Computed values

HSE06 gives Hg₄CdS₂Se₃(100) surface (space group I4̄m2, #119) (6.4 Å thin film) an electron affinity of 4.3 eV.

N12 gives LuLiS₂(101) surface (space group I4₁/amd, #141) (9.5 Å thin film) an electron affinity of 2.9 eV.

LDA predicts that CaLiAs(001) surface (space group Pnma, #62) (15.7 Å thin film) has an electron affinity of 2.1 eV.

sX-LDA gives HfBa₂S₂Se₂(001) surface (space group I4/mmm, #139) (16.2 Å thin film) an electron affinity of 4.2 eV.

vdW-DF2 predicts that Ga₃In₂As₃Sb₂(010) surface (space group Cm, #8) (8.5 Å thin film) has an electron affinity of 4.3 eV.

r2SCAN+D3(BJ) gives barium zincate(010) surface (space group Pna2₁, #33) (7.3 Å thin film) an electron affinity of 1.6 eV.

HSE06+D3 predicts that a nanosheet of Mo₂SSe₃ (space group Pmc2₁, #26) (1L) (remark: doubtful) has an electron affinity of 3.9 eV.

HISS gives a nanosheet of Nb₃TeCl₇ (space group P3̄m1, #164) (1L) (remark: doubtful) an electron affinity of 4.3 eV.

r2SCAN predicts that rutile germania(100) surface (space group P4₂/mnm, #136) (11.1 Å thin film) has an electron affinity of 6.0 eV.

PBEsol gives SnPb₂SeTe₂(112̄0) surface (space group P3m1, #156) (6.7 Å thin film) an electron affinity of 4.1 eV.

PBEsol predicts that the (001) surface of scheelite-type KTcO4 (space group I41/a) (9.4 Å film) has an electron affinity of 4.2 eV.

HSE12 predicts that the (11-20) surface of Na2Li2CaBi2 (space group R-3m) (9.9 Å film) has an electron affinity of 2.8 eV.

HSE12s gives ZnBeTe₂(112̄0) surface (space group P3m1, #156) (10.3 Å thin film) an electron affinity of 3.1 eV.

sX-LDA predicts that a (100)-oriented film of strontium trisulfide (approximately 13 Å thick, with Te on the outermost S sites) has an electron affinity of 4.0 eV.

PBEsol gives Na₅HCl₄(112̄0) surface (space group R3̄m, #166) (3.9 Å thin film) an electron affinity of 1.7 eV.

r2SCAN+SOC predicts that Ge₃C₂(110) surface (space group Imm2, #44) (11.4 Å thin film) has an electron affinity of 4.5 eV.

HSE06+D3 gives a sheet of InSbS (space group C2/m) (1 layer) an electron affinity of 3.2 eV.

HSE06 predicts that ZnHgTe₂(100) surface (space group Pna2₁, #33) (11.5 Å thin film) has an electron affinity of 3.9 eV.

HISS gives a neutral vacant tellurium site (Va_Te) (next to 3 Zn) in a sheet of ZnSnTe₂ (simulation box of 36 atoms) (remark: doubtful) an electron affinity of 4.5 eV.

HSE06 gives the (100) surface of Cu2GeSe3 (space group Cmc21) (11.7 Å film) an electron affinity of 4.0 eV.

HISS predicts that the (100) surface of Fr2SnI4 (space group I4/mmm) (15.3 Å film) has an electron affinity of 3.3 eV.

HSE06 predicts that Pd₆Ba₂SiAs(101̄0) surface (space group R3̄m, #166) (7.7 Å thin film) has an electron affinity of 3.3 eV.

r2SCAN+SOC gives AgYS₂(001) surface (space group P4̄2₁m, #113) (8.2 Å thin film) an electron affinity of 3.3 eV.

rev-vdW-DF2 predicts that Cd₅S₂Se₃(112̄0) surface (space group R3m, #160) (8.5 Å thin film) has an electron affinity of 4.5 eV.